Simulation summary

fcc Rh symmetric tilt Σ5 (210)/[001] GB with Cl solute, solute at the most compressed Rh site of the GB, 1 atom per 0.81 nm²; DFT-r2SCAN (remark: this method missed its lab check); E_seg vs. substitutional solute in bulk Rh (E_seg < 0: segregation favored): -0.53 eV
Al(C₂H₅)₂F adsorbed on an aluminum-terminated γ-TiAl(110) slab; detailed balance with unit sticking on r2SCAN+rVV10//rev-vdW-DF2 (remark: the same calculation in rev-vdW-DF2 missed its lab check on binding energies; the slab's lower magnetic state isn't used); log10 of the rate constant for desorption in s⁻¹ at 200 °C: -0.5; log10 of the rate constant for desorption in s⁻¹ at 300 °C: 2.8; log10 of the rate constant for desorption in s⁻¹ at 400 °C: 5.1
the aqueous reaction HBr + In(OH)2(NH2)(H2O) → NH3 + InBr(OH)2(H2O), undissociated molecules at 1 mol/L in pure water, no explicit solvent; DLPNO-CCSD(T)/CBS//B3LYP-D4 plus ωB97M-V/SMD solvation (remark: checked against only a few measurements); reaction Gibbs energy Δ_rG at 25 °C: -68.0 kJ/mol
amorphous Al₂O₃ with 7.2 OH/nm², acetylacetone (enol) adsorbed, 1.11 nm² supercell, gas pressure 10 Pa; transition-state theory on r2SCAN+rVV10 (remark: not checked against measurements; one patch of a glass that a learned potential made; the slab has a lower form); base-10 logarithm of the equilibrium fractional coverage of the intact adsorbate at 250 °C, without reactions: -1.8